With rev-vdW-DF2, we obtain for the reaction Ni(Me-amd)* + H* → Ni* + HMe-amd* on Al-terminated Ni2Al3(10-11) (HMe-amd: N,N'-dimethylacetamidine, Me-amd: N,N'-dimethylacetamidinate) a Ni-N bond length in the transition state (breaking bond) of 2.11 Å, a N-H bond length in the transition state (forming bond) of 1.52 Å, a magnitude of the imaginary vibrational wavenumber at the saddle point, slab kept rigid of 1140 cm^-1, a net adsorbate charge at the transition state from Bader analysis of -3.45 e and a ZPE difference between transition state and initial state of -0.06 eV.